TiSnS4 [#14], (001) slab, thickness t = 12.2 Å / HISS (remark: doubtful: it includes the strain energy of another functional's geometry) / surface energy σ -0.47 J/m^2
HfZr3VN5 [I4mm], (110) surface, 9.0 Å film / HSE06 (remark: not the ground state; doubtful: it includes the strain energy of another functional's geometry) / surface energy σ 1.51 J/m^2
Rh3Ga2Al2 [#166], (0001) slab, thickness t = 20.2 Å / GAM (remark: doubtful: it includes the strain energy of another functional's geometry) / surface energy σ 0.91 J/m^2
NaGaAs [#12], (001) slab, thickness t = 21.3 Å / HISS (remark: doubtful: it includes the strain energy of another functional's geometry) / surface energy σ 0.23 J/m^2
HfTiMoPd [P4mm], (110) surface, 4.6 Å film / r²SCAN+rVV10 (remark: doubtful: it includes the strain energy of another functional's geometry) / surface energy σ 2.33 J/m^2
Ti6Ni7 [#166], (10-11) slab, thickness t = 4.0 Å / r²SCAN / surface energy σ 2.48 J/m^2
Au8Al [#139], (101) slab, thickness t = 10.8 Å / PBEsol / surface energy σ 1.18 J/m^2
CaZnSi [#194], (11-20) slab, thickness t = 4.2 Å / PBEsol / surface energy σ 1.16 J/m^2
IrAuSn4 [#123], (101) slab, thickness t = 7.5 Å / PBEsol / surface energy σ 0.61 J/m^2
Nb2IrAl3 [#194], (10-10) slab, thickness t = 4.5 Å / CHGNet 0.3.0 (machine-learned potential) / surface energy σ 1.12 J/m^2
CsVCl6 [F-43m], (110) surface, 17.7 Å film / LDA (remark: doubtful: it includes the strain energy of another functional's geometry) / surface energy σ 0.08 J/m^2
BaSrMgIn [#216], (110) slab, thickness t = 11.7 Å / r²SCAN / surface energy σ 0.44 J/m^2
Mg2SeTe [I-42d], (110) surface, 13.1 Å film / HSE06 / surface energy σ 0.40 J/m^2
magnesium ditelluride [#58], (010) slab, thickness t = 14.1 Å / HSE06 / surface energy σ 0.29 J/m^2
Ta3Mo [#139], (100) slab, thickness t = 11.5 Å / r²SCAN+SOC / surface energy σ 2.68 J/m^2
HfPTe [#71], (010) slab, thickness t = 11.1 Å / HSEsol (remark: doubtful: it includes the strain energy of another functional's geometry) / surface energy σ 0.48 J/m^2